{"formula": "MoNiCu intermetallic", "sg": "P-6m2, No. 187", "case": "(11-20) face, d_slab = 10.2 Å", "xc": "LDA", "work function [eV]": 5.33}
{"formula": "Mn3Fe2Co2 intermetallic", "sg": "R3m, No. 160", "case": "(11-20) face, d_slab = 4.8 Å", "xc": "HSE", "remark": "doubtful", "work function [eV]": 3.91}
{"formula": "ScPd7Ge2 (scandium palladium germanide)", "case": "(100) thin film, ~8 Å thick, indexed on the ordered crystal's axes, outermost Pd replaced by Cu", "xc": "HSE", "remark": "doubtful: the cells may differ in a second way, such as a distortion that only some of them made, so their differences needn't come from the stated change", "work function [eV]": 4.32}
{"formula": "TaMoSe4 (tantalum molybdenum selenide)", "sg": "Pmma, No. 51", "case": "isolated sheet, 1L", "xc": "rVV10", "work function [eV]": 5.53}
{"formula": "Zr2Ni2Sb", "sg": "P4/mbm", "case": "(101) surface, 9.6 Å film", "xc": "r²SCAN", "work function [eV]": 3.45}
{"formula": "Nb3CN2(110) slab", "sg": "P2_1, No. 4", "case": "d_slab = 8.8 Å", "xc": "GGA-PBEsol", "work function [eV]": 3.82}
{"formula": "Ta5Rh4Pt intermetallic", "sg": "P4/mmm, No. 123", "case": "(101) face, d_slab = 11.2 Å", "xc": "BEEF-vdW", "work function [eV]": 4.39}
{"formula": "Ti2NbGe2", "sg": "P4/mbm", "case": "(100) surface, 13.6 Å film", "xc": "HSE", "work function [eV]": 4.12}
{"formula": "FeCo4Pt intermetallic", "case": "(10-10) thin film, ~10 Å thick, outermost Co replaced by Ni", "xc": "r²SCAN", "work function [eV]": 4.37}
{"formula": "Ir8Rh", "sg": "I4/mmm", "case": "(100) surface, 4.1 Å film", "xc": "HSE", "work function [eV]": 4.44}
{"formula": "BaRhIn2 intermetallic", "case": "(001) thin film, ~8 Å thick", "xc": "GGA-PBEsol", "work function [eV]": 3.64}
{"formula": "NiGe4", "sg": "P4/nbm", "case": "(101) surface, 7.6 Å film", "xc": "r²SCAN", "work function [eV]": 4.51}
{"formula": "Ta4SnC2P", "case": "(11-20) thin film, ~8 Å thick, indexed on the ordered crystal's axes, outermost Sn replaced by Si", "xc": "optB88-vdW", "work function [eV]": 4.50}
{"formula": "HfNb2TiO8 (hafnium niobium titanium oxide)", "sg": "Cmm2, No. 35", "case": "(100) face, d_slab = 10.1 Å", "xc": "LDA", "remark": "doubtful", "work function [eV]": 4.61}
{"formula": "Ni2Cu7", "sg": "P-31m", "case": "(10-10) surface, 7.5 Å film", "xc": "r2SCAN+rVV10", "work function [eV]": 4.39}
{"formula": "MoReS3Se", "sg": "P2/m", "case": "sheet, 3 layers", "xc": "rev-vdW-DF2", "remark": "doubtful", "work function [eV]": 4.54}
{"formula": "ScMnSi (scandium manganese silicide)", "sg": "P4/nmm, No. 129", "case": "(100) face, d_slab = 9.4 Å", "xc": "HSE", "remark": "doubtful", "work function [eV]": 3.71}
{"formula": "Hf5ZrRu6 intermetallic", "sg": "Cmmm, No. 65", "case": "(010) face, d_slab = 6.8 Å", "xc": "HSE", "work function [eV]": 4.40}
{"formula": "In2CuAu3Sn3 intermetallic", "sg": "P3m1, No. 156", "case": "(11-20) face, d_slab = 6.9 Å", "xc": "GGA-PBEsol", "work function [eV]": 4.37}
{"formula": "CaF2-type PtAl2(311) slab", "case": "d_slab = 10.7 Å", "xc": "BEEF-vdW", "work function [eV]": 4.56}
{"formula": "TiWB2", "sg": "Pmc21", "case": "(010) surface, 4.5 Å film", "xc": "GGA-PBEsol", "work function [eV]": 4.46}
{"formula": "ordered ScTe0.5Se0.5(10-10) slab", "sg": "R-3m, No. 166", "case": "d_slab = 11.4 Å", "xc": "HISS", "work function [eV]": 3.77}
{"formula": "Ag8In3 intermetallic", "sg": "C2/m, No. 12", "case": "(110) face, d_slab = 3.7 Å", "xc": "LDA", "work function [eV]": 4.46}
{"formula": "Zr2CoNi", "sg": "P21/m", "case": "(010) surface, 6.0 Å film", "xc": "LDA", "work function [eV]": 4.21}
{"formula": "Zr3Sn", "sg": "Cmcm", "case": "(001) surface, 10.3 Å film", "xc": "GGA-PBEsol", "work function [eV]": 4.15}
{"formula": "ZrTiB4", "sg": "P6/mmm", "case": "(11-20) surface, 4.6 Å film", "xc": "r2SCAN+D3(BJ)", "work function [eV]": 4.21}
{"formula": "Zn2WMoN4 (zinc tungsten molybdenum nitride)", "sg": "P-6m2, No. 187", "case": "(11-20) face, d_slab = 4.3 Å", "xc": "r²SCAN", "work function [eV]": 4.13}
{"formula": "LaNi2Ga intermetallic", "case": "(10-10) thin film, ~11 Å thick, indexed on the ordered crystal's axes, outermost La replaced by Y", "xc": "GGA-PBEsol", "work function [eV]": 3.82}
{"formula": "V3Mo intermetallic", "sg": "Cmcm, No. 63", "case": "(010) face, d_slab = 16.8 Å", "xc": "GGA-PBEsol", "work function [eV]": 4.76}
{"formula": "Y6In3O2", "sg": "I4/mmm", "case": "(101) surface, 13.7 Å film", "xc": "r²SCAN", "work function [eV]": 2.65}
{"formula": "Mg3PdGa2Al3 intermetallic", "sg": "P-62m, No. 189", "case": "(10-10) face, d_slab = 5.9 Å", "xc": "HLE17", "work function [eV]": 4.36}
{"formula": "Sc3Se2S", "sg": "Immm", "case": "(100) surface, 7.5 Å film", "xc": "r2SCAN+SOC", "work function [eV]": 3.14}